Calculated properties

aqueous conversion of [Cu(C2H4NO2)(H2O)] (distorted T-shaped, singlet, ligand bound by 1 O on N and 1 carbonyl O, protonated at amide N) to [Cu(C2H4NO2)(H2O)2] (T-shaped, singlet, ligand bound by 1 amide N, protonated at O on N), balanced by liquid water; ligand, in any protonation state: acetohydroxamate
functional: PBE0-D3(BJ)/SMD//B3LYP-D4 with no outer waters
remark: not checked against measurements
standard Gibbs energy change at 25 °C: 15.1 kJ mol⁻¹

aqueous conversion of [Sn(H3SiO4)(OH)(H2O)2] (seesaw, singlet, ligand bound by 1 O, protonated at O ×3) to [Sn(H4SiO4)(OH)2(H2O)] (seesaw, singlet, ligand bound by 1 OH, protonated at O ×3 and coordinated O), balanced by liquid water; ligand, in any protonation state: silicate
functional: ωB97M-V/SMD//B3LYP-D4 with no outer waters
remark: not checked against measurements
standard Gibbs energy change at 25 °C: 19.3 kJ mol⁻¹

aqueous conversion of [Cd(C6H4O2)(OH)(H2O)]⁻ (roughly tetrahedral, singlet, ligand bound by 2 phenolic O) to [Cd(C6H4O2)(OH)]⁻ (trigonal planar, singlet, ligand bound by 2 phenolic O), balanced by liquid water; ligand, in any protonation state: catecholate
functional: r2SCAN-D4/SMD//B3LYP-D4 with no outer waters
remark: not checked against measurements
standard Gibbs energy change at 25 °C: 1.8 kJ mol⁻¹

aqueous conversion of [Ca(C6H4O2)(OH)(H2O)5]⁻ (distorted dodecahedral, singlet, ligand bound by 2 phenolic O) to [Ca(C6H4O2)(OH)(H2O)5]⁻ (pentagonal bipyramidal, singlet, ligand bound by 1 phenolic O), ligand, in any protonation state: catecholate
functional: LC-ωPBE-D3(BJ)/SMD//B3LYP-D4 with no outer waters
remark: not checked against measurements
standard Gibbs energy change at 25 °C: -2.4 kJ mol⁻¹

the aqueous conversion of [Ca(C5H7O2)(OH)(H2O)3] (octahedral, singlet, ligand bound by 2 carbonyl O) to [Ca(C5H7O2)(OH)(H2O)4] (capped trigonal prismatic, singlet, ligand bound by 2 carbonyl O), balanced by liquid water; ligand, in any protonation state: acetylacetonate
functional: ωB97M-V/SMD//B3LYP-D4 with 12 explicit outer waters and a learned potential's vibrations
remark: not checked against measurements; unsure by about 10 kJ/mol
standard Gibbs energy change at 25 °C: 10.0 kJ mol⁻¹

aqueous conversion of [Ce(C2H3O2)2(H2O)6]²⁺ (bicapped square antiprismatic, singlet, ligand bound by 4 carboxyl O) to [Ce(C2H3O2)2(H2O)5]²⁺ (capped square antiprismatic, singlet, ligand bound by 4 carboxyl O), balanced by liquid water; ligand, in any protonation state: acetate
functional: ωB97M-V/SMD//B3LYP-D4 with no outer waters
remark: not checked against measurements
standard Gibbs energy change at 25 °C: -5.9 kJ mol⁻¹

aqueous conversion of [TaO(C6H8N3O2)(OH)2] (distorted octahedral, singlet, ligand bound by 1 amine N, 1 carboxyl O and 1 ring N, protonated at ring N) to [TaO(C6H8N3O2)(OH)2(H2O)] (octahedral, singlet, ligand bound by 1 amine N and 1 carboxyl O, protonated at ring N), balanced by liquid water; ligand, in any protonation state: L-histidinate
functional: PBE0-D3(BJ)/SMD//B3LYP-D4 with no outer waters
remark: not checked against measurements
standard Gibbs energy change at 25 °C: 17.5 kJ mol⁻¹

aqueous conversion of [Y(C2H4O7P2)(H2O)4]⁻ (capped trigonal prismatic, singlet, ligand bound by 3 phosphoryl O, protonated at alcohol O) to [Y(C2H5O7P2)(OH)(H2O)4]⁻ (dodecahedral, singlet, ligand bound by 3 phosphoryl O, protonated at alcohol O and phosphoryl O), balanced by liquid water; ligand, in any protonation state: 1-hydroxyethane-1,1-diphosphonate
functional: LC-ωPBE-D3(BJ)/SMD//B3LYP-D4 with no outer waters
remark: not checked against measurements
standard Gibbs energy change at 25 °C: 29.0 kJ mol⁻¹

aqueous conversion of [Cd(C3H4N2)2(H2O)4]²⁺ (octahedral, singlet, ligand bound by 2 ring N, protonated at ring N ×2) to [Cd(C3H4N2)2(H2O)5]²⁺ (pentagonal bipyramidal, singlet, ligand bound by 2 ring N, protonated at ring N ×2), balanced by liquid water; ligand, in any protonation state: pyrazole
functional: ωB97M-V/SMD//B3LYP-D4 with no outer waters
remark: not checked against measurements
standard Gibbs energy change at 25 °C: 8.0 kJ mol⁻¹

aqueous conversion of [La(NH2OH)(OH)(H2O)6]²⁺ (square antiprismatic, singlet, ligand bound by 1 amine N, protonated at O on N) to [La(NH2O)(H2O)7]²⁺ (capped square antiprismatic, singlet, ligand bound by 1 O on N and 1 amine N), balanced by liquid water; ligand, in any protonation state: hydroxylamine
functional: PBE0-D3(BJ)/SMD//B3LYP-D4 with no outer waters
remark: not checked against measurements
standard Gibbs energy change at 25 °C: -2.0 kJ mol⁻¹

aqueous conversion of [Sc(SO4)2(H2O)4]⁻ (pentagonal bipyramidal, singlet, ligand bound by 3 sulfuryl O) to [Sc(SO4)2(H2O)3]⁻ (pentagonal bipyramidal, singlet, ligand bound by 4 sulfuryl O), balanced by liquid water; ligand, in any protonation state: sulfate
functional: ωB97M-V/SMD//B3LYP-D4 with 12 explicit outer waters and a learned potential's vibrations
remark: not checked against measurements; unsure by about 10 kJ/mol
standard Gibbs energy change at 25 °C: 9.0 kJ mol⁻¹

the aqueous conversion of [Co(C6H6NO6)(H2O)2]⁻ (distorted octahedral, quartet, ligand bound by 1 amine N and 3 carboxyl O) to [Co(C6H6NO6)(H2O)3]⁻ (capped octahedral, quartet, ligand bound by 1 amine N and 3 carboxyl O), balanced by liquid water; ligand, in any protonation state: nitrilotriacetate
functional: ωB97M-V/SMD//B3LYP-D4 with no outer waters
remark: not checked against measurements
standard Gibbs energy change at 25 °C: 11.0 kJ mol⁻¹

aqueous conversion of [WO3(C3H4O3)]²⁻ (distorted trigonal bipyramidal, singlet, ligand bound by 1 alcohol O and 1 carboxyl O) to [WO3(C3H4O3)(H2O)]²⁻ (octahedral, singlet, ligand bound by 1 alcohol O and 1 carboxyl O), balanced by liquid water; ligand, in any protonation state: L-lactate
functional: r2SCAN-D4/SMD//B3LYP-D4 with no outer waters
remark: not checked against measurements
standard Gibbs energy change at 25 °C: 19.3 kJ mol⁻¹

the aqueous conversion of [Bi(C5H7O2)(OH)(H2O)2]⁺ (roughly square pyramidal, singlet, ligand bound by 2 carbonyl O) to [Bi(C5H7O2)(OH)(H2O)3]⁺ (pentagonal pyramidal, singlet, ligand bound by 2 carbonyl O), balanced by liquid water; ligand, in any protonation state: acetylacetonate
functional: r2SCAN-D4/SMD//B3LYP-D4 with no outer waters
remark: not checked against measurements
standard Gibbs energy change at 25 °C: -0.4 kJ mol⁻¹

aqueous conversion of [Ca(C2H3O2)(OH)(H2O)4] (distorted capped octahedral, singlet, ligand bound by 2 carboxyl O) to [Ca(C2H3O2)(OH)(H2O)3] (octahedral, singlet, ligand bound by 2 carboxyl O), balanced by liquid water; ligand, in any protonation state: acetate
functional: ωB97M-V/SMD//B3LYP-D4 with no outer waters
remark: not checked against measurements
standard Gibbs energy change at 25 °C: -4.6 kJ mol⁻¹

aqueous conversion of [Ti(C3H2O4)2(OH)(H2O)]⁻ (octahedral, singlet, ligand bound by 4 carboxyl O) to [TiO(C3H2O4)(C3H3O4)]⁻ (square pyramidal, singlet, ligand bound by 4 carboxyl O, protonated at carboxyl O), balanced by liquid water; ligand, in any protonation state: malonate
functional: r2SCAN-D4/SMD//B3LYP-D4 with no outer waters
remark: not checked against measurements
standard Gibbs energy change at 25 °C: 31.2 kJ mol⁻¹